rev-vdW-DF2 run on (101)-oriented alpha-cristobalite SiO₂ with 4.9 Q3 Si-OH surface sites per nm², band of the bend of OH bonded to Si (mixed with the Si-O stretch of OH bonded to Si; motion of the slab's own bonds; the 3rd highest in wavenumber of 3 such; one mode per cell) at the reacting site before the step B-O-H* + HfCl4 → B-O-HfCl3* + HCl (earlier: BCl3 binds at O-H and loses Cl as HCl, then H2O replaces the grafted group's Cl with OH, releasing HCl (twice)), lateral cell size 1.6 nm² (remark: not checked against measurements) finished: infrared intensity (per cell, field normal to the surface) = 22 km/mol